formula, case, theory, remark, "EB(Mo 3d5/2) (EF = 0, calibrated to one experimental line) [eV]", Mo 3d5/2 chemical shift referenced to the substrate's own Mo 3d5/2 line [eV]
adsorbate-free Mo (110) facet, "surface Mo atom (bonded to 10 Mo, and to C and Pt of the adsorbate; level with the adsorbate-free surface's top heavy atom) beside intact adsorbed Pt(MeCp)Me3, adsorbed at an areal density of 0.89/nm²", PBEsol ΔSCF on r2SCAN+rVV10 geometries, "its lab check passed, but had no case like this; partly dissociated, with a bond stretched by over 18%", 227.84, -0.06